r²SCAN ΔSCF predicts that a Ga atom (neighbours O at 1.79, 1.81, 1.85 and 1.86 Å; nearest metal In at 2.88 Å) in low-density amorphous InGaZnO4 (5.24 g/cm³) (defect-free quenched configuration #6) (remark: not checked against measurements; a learned potential made the glass) has a core-level Ga 2p binding-energy shift (relative to its element's mean in the defect-free film) of -0.32 eV.
r2SCAN meta-GGA predicts that Mn on Hf's site in monoclinic HfO2 (P21/c) (net spin 3 μB at charge 0 and 4 μB at charge -1) (remark: the host also self-traps holes; such energies were too low in their lab check) has a vertical emission energy if radiative (hole capture at charge -1) of 0.66 eV and a vertical photoionization energy (hole release from charge 0) of 3.00 eV.
HSE06 at r²SCAN's lattice predicts that a vacancy of O next to interstitial H in alpha-quartz SiO2 (P3221) (charge -1, C1 symmetry, local vibrational mode: the 2nd highest of 2, in a phonon gap) (remark: its lab check passed, but had no case like this) has a harmonic wavenumber of 994 cm-1.
rev-vdW-DF2 predicts that an ordered monolayer of the alkyne C8H6 (R-C≡CH → RCC* + ½ H2, R = phenyl) on (110) face of bare molybdenum (Γ = 4.09 molecules nm⁻², 2/cell) (remark: this kind of calculation missed its lab check; such tilts were far too large) has a mean tilt of the tails from the surface normal of 21 degrees.
rev-vdW-DF2 predicts that atomic H adsorbed on Ru(0001) precovered with 7.5 H per nm² (1.59 nm² cell) has a shortest bond from adsorbate H to surface Ru of 1.88 Å.